Calculated properties

According to PBEsol, SrMgPd2Zn2 (P-3m1) has a ΔE$_f$ of -0.51 eV atom⁻¹.

According to r2SCAN, Al$_6$As$_5$Sb (P$\bar{4}$m2, #115) (at a pressure of 3 GPa) has a cell volume per atom of 23.0 Å³ per atom.